Simulation summary

| Formula | Symmetry | System | Functional | Remark | Result |
|---|---|---|---|---|---|
| amorphous Si3N4 with 4.3 NH2 and 4.3 NH per nm² | - | reaction N-H* + Hf(NMe2)4 → N-Hf(NMe2)3* + HNMe2 (Hf(NMe2)4 = tetrakis(dimethylamido)hafnium) at a full inhibitor layer of pivalic acid (bound by tBuCOOH + NH2* → C5H9O2* + NH3; 3.4 per nm²), less one molecule per cell,, 1.16 nm² cell | r²SCAN+rVV10 | one patch of a glass that a learned potential made; the slab has a lower form | reacting H-N distance at the transition state (shorter of two) 1.04 Å; reacting H-N distance at the transition state (longer of two) 2.01 Å; reacting Hf-N distance at the transition state (shortest of 3) 2.27 Å; reacting Hf-N distance at the transition state (longest of 3) 4.06 Å |
| tetragonal P42/nmc HfO2 co-doped with Gd on 6.25% of cation sites and F on 3.12% of anion sites | - | σ = 0, single SQS configuration, Hf30Gd2O62F2 | r²SCAN+rVV10 | the tetragonal cell is distorted, and is tetragonal only on average | mean Bader charge of Gd 2.22 e; mean Bader charge of Hf 2.74 e; mean Bader charge of O -1.37 e; mean Bader charge of F -0.81 e |
| amorphous In-Ga-Zn oxide (In:Ga:Zn = 2:1:2) | - | O atom (bonded to 1 In and 3 Zn; 3.98 Å from the defect) at interstitial H (charge +1; as a hydroxyl; nearest metals Zn at 2.5 Å, Zn at 2.6 Å, In at 2.8 Å, Zn at 2.9 Å and Zn at 3.0 Å) | r2SCAN | such values missed their lab check; a learned potential made the glass | quadrupole coupling C_Q of ¹⁷O -2.91 MHz; field-gradient asymmetry η 0.84 |
| monoclinic MoOCl3 (molybdenum oxytrichloride) | P2_1/c | - | optB88-vdW//rev-vdW-DF2 | not checked against measurements; has imaginary modes; open d shells are described poorly without a U | harmonic free energy of formation at 200 °C (from solid Mo and O2 gas at 1 bar and Cl2 gas at 1 bar) -1.074 eV/atom; harmonic free energy of formation at 300 °C (from solid Mo and O2 gas at 1 bar and Cl2 gas at 1 bar) -1.013 eV/atom; harmonic free energy of formation at 400 °C (from solid Mo and O2 gas at 1 bar and Cl2 gas at 1 bar) -0.953 eV/atom |
| hydrolytic Si–O bond cleavage in the aluminum silicate cluster Si(OH)3-OAl(OH)2(H2O) with aqueous H3O⁺ as the acid | - | 3 additional explicit water molecules, 1 M etchant, associative pathway, not the lowest path found | PBE0-D3(BJ)/SMD//B3LYP-D4 | this method missed its lab check; the metal has fewer neighbors than in many solids, so may react far more easily than its film; the metal may hold too few waters; forms with a further bridge, which can be much lower, were left out | Gibbs energy barrier at 25 °C (largest rise from the reactants or any minimum reached first) 82.5 kJ/mol |
| dried amorphous SiO2, with strained, exposed Si and 1.4 free OH per nm² | - | reaction MoOCl4 → MoOCl4* (with its Mo=O added across a bond of the surface's Si, which opens), 1.45 nm² cell | r²SCAN+rVV10 | one patch of a glass that a learned potential made; the slab has a lower form | length of the new Mo-O bond in the product 1.88 Å; length of the new O-Si bond in the product 1.66 Å |
| diamond cubic silicon | - | Pt substitutional, charge +1, spin 1/2, about C3v symmetry, nucleus: Si with 3 Si at 2.35 to 2.36 Å and 1 Pt at 2.37 Å, with the most spin | PBEsol on HSE06 geometries | - | net spin on the atom (in its Voronoi cell) 0.175 electrons |
| Si0.5Ge0.5(100)-(2×1) with one H per dimer atom, after substituting I for 3.3 H per nm² | - | removal of one surface atom as GeI(g), A = 1.23 nm² per surface cell | RPBE//r²SCAN+rVV10 | not checked against measurements; an upper bound; one random arrangement of the alloy | removal energy (at the easiest site found, with any ligands taken from the surface) 3.96 eV |
| Mo native oxide, modeled as a-MoO3 with 4.1 OH/nm² | - | inhibitor layer of 3-hexyne (bound by hexyne + H* → C6H11*), slab cell with a surface area of 1.46 nm² | HSE06-D3(BJ)//r²SCAN+rVV10 | r2SCAN+rVV10 missed its lab check on layers' densities and losses; one patch of a glass that a learned potential made | reaction energy per added molecule (from 0 to 0.7 per nm²) -1.84 eV; reaction energy per added molecule (from 0.7 to 1.4 per nm²) -1.74 eV; reaction energy per added molecule (from 1.4 to 2 per nm²) -1.78 eV; reaction energy per added molecule (from 2 to 2.7 per nm²) -1.56 eV; reaction energy per added molecule (from 2.7 to 3.4 per nm²) -0.47 eV |
| amorphous InGaZnO4 | - | In atom (neighbours O at 2.16, 2.17, 2.19, 2.20, 2.29 and 2.33 Å; nearest metal Zn at 3.04 Å; 5.35 Å from the defect) at an O vacancy (charge +1; the missing O was bonded to 2 In and 1 Zn; nearest metals In at 1.9 Å, In at 1.9 Å, Zn at 2.9 Å, Zn at 3.4 Å and Ga at 3.6 Å) | LAK on r²SCAN geometries | a learned potential made the glass; this form is never the stable one in HSE06 | net s spin on the atom (in its PAW sphere) 0.001 electrons; net p spin on the atom (in its PAW sphere) 0.000 electrons; net d spin on the atom (in its PAW sphere) 0.000 electrons |
| gaseous AuCl(PH3) | - | name: chloro(phosphine)gold | binary-encounter-Bethe (BEB) theory on Hartree-Fock orbitals with an ωB97M-V threshold | not checked against measurements; Hartree-Fock's electronic state may differ from DFT's | peak total electron-impact ionization cross section 13.6 Å²; electron energy at the peak of the ionization cross section 70 eV |
| substitutional N_O in the TiN(001)-electrode/a-Ta2O5/TiN(001)-electrode stack | - | site coordinated to 2 Ta and 1 Ti, 2.1 Å from the electrode's surface plane at interface 1, 8.6×10¹³ cm⁻² | r2SCAN | one site in one model | number of Bader electrons that the electrode gains from the defect -0.30; length of the N atom's shortest bond, to Ta 1.92 Å; Bader charge of the N atom -1.52 e |
| the reaction CHOH* → CH* + OH* on Ru(0001) | - | - | RPBE//rev-vdW-DF2 | not checked against measurements | reaction energy (each species adsorbed separately) -1.09 eV |
| bare Cu(111) | - | reaction HfCp(NMe2)3 → C11H22HfN3* + H* (by C-H scission; HfCp(NMe2)3 = (cyclopentadienyl)tris(dimethylamido)hafnium) at a full inhibitor layer of butylphosphonic acid (bound by BuPO3H2 → PC4H10O3* + ½ H2; 5.4 per nm²), 1.48 nm² cell, gas at 10 Pa | transition-state theory on optB88-vdW//r²SCAN+rVV10 | not checked against measurements; a surface atom is drawn up, over an unknown barrier; from a constrained structure, not a true saddle; the final products' energy is unknown; the inhibitors move aside, over an unknown barrier; with estimated vibrations | log10 of the net rate per site in s⁻¹, ignoring competing reactions (150 °C) -36.8; log10 of the net rate per site in s⁻¹, ignoring competing reactions (250 °C) -30.3; log10 of the net rate per site in s⁻¹, ignoring competing reactions (350 °C) -25.8 |
| a free-standing (11-20) film of 10 cation layers cut from wurtzite (P63mc) GaN | - | with 1 HCl taken up on each face per 29 Å² cell | r²SCAN+rVV10 | not checked against measurements | change from the bulk in the spacing between cation layers 1 and 2 (counted from the surface, mean of both faces) -6.2 %; change from the bulk in the spacing between cation layers 2 and 3 (counted from the surface, mean of both faces) 1.1 %; change from the bulk in the spacing between cation layers 3 and 4 (counted from the surface, mean of both faces) -0.3 %; change from the bulk in the spacing between cation layers 4 and 5 (counted from the surface, mean of both faces) -0.1 %; change from the bulk in the spacing between cation layers 5 and 6 (counted from the surface, mean of both faces) 0.0 % |
| an O vacancy with added Cl near the interface of amorphous Al2O3 on amorphous InGaZnO4 | - | 5.1 Å into the amorphous Al2O3 from interface 1 | HSE06 | one site in one model; not checked against measurements | binding energy (positive if bound) relative to a free Cl atom (charge +1 before and after) 3.92 eV |
| gas-phase dissociation NEt2 → CH3CHNCH2CH3 + H | - | parent molecule: diethylaminyl radical | B2GP-PLYP-D3(BJ)//ωB97X-D3(BJ) | not checked against measurements | bond dissociation energy at 0 K 1.19 eV |
| GaAs (gallium arsenide) | F-43m | ordered alloy with Zn on 1 of 8 Ga sites, F-43m Ga7ZnAs8 cell, zero net charge, [111] tensile loading, transverse and shear stresses relaxed | PBEsol | not checked against measurements; earlier instabilities weren't tested | ideal tensile strength (first peak of the true stress) 13.1 GPa; engineering tensile strain at the peak stress 17.5 %; change in the ideal tensile strength from the pure host's 2.0 % |
| rutile TiO2 | - | (111) film strained 50% of the way to the lattice of WO2, space group C2/c | LDA | not checked against measurements | strain energy relative to the stress-free cell 37.0 meV per formula unit; mean in-plane stress (positive if tensile) 6.2 GPa; strain imposed on the film's plane through the basal lattice constant (positive if tensile) 3.38 %; strain imposed on the film's plane through lattice constant c (positive if tensile) -2.81 % |
| InP | F-43m | C on In's site at the coherent twin boundary on (111), a rotation twin, charge +1, relative to its site in the bulk on the polar fault's lower-energy side | HSE06 on r²SCAN geometries (VASP) | not checked against measurements; uncertain by about 0.005 eV from the potential step across the fault | site energy (1.3 Å from the fault's middle towards the anion face, in hexagonal stacking) 0.043 eV; site energy (2.1 Å from the fault's middle towards the cation face, in cubic stacking) -0.035 eV |
| single water molecule incorporated molecularly or as two hydroxyl groups in amorphous indium gallium zinc oxide (In:Ga:Zn = 5:1:3) | - | at a site beside a void where it rests at charge 0 as two hydroxyls, with O bonded to In at 2.09 Å, In at 2.21 Å, and O bonded to Zn at 2.06 Å, In at 2.16 Å, In at 2.45 Å | HSE06 | a learned potential made the glass; not checked against measurements, and a related check on crystals missed; one site in one model; includes a lasting rearrangement of the glass | energy as two hydroxyls less that as the whole molecule -1.12 eV |
| a Si dangling bond (backed by three Si) with added OH near the interface of HfO2 on Si(001) | - | 0.6 Å into the Si from interface 1, the upper (001) face of Si against HfO2 | HISS | one site in one model; shallow levels aren't counted; a lower structure may be missing | stable charge across the gap of Si 0.00 e |
| Al-terminated θ-CuAl2(001) with subsurface interstitial N | - | most stable subsurface site at depths of 2.15 to 5 Å, 1.4 N per nm² | rev-vdW-DF2 | this method missed its lab check on pure metals | absorption energy (N taken from gaseous NH3 minus 3/2 H2, negative if exothermic) -0.25 eV; energy relative to N on the surface 0.32 eV |
| the gas-phase reaction CuBr2 → CuBr + Br | - | - | r²SCAN-D4//PBE0-D3(BJ) | - | bond dissociation enthalpy at 298 K 266.0 kJ/mol |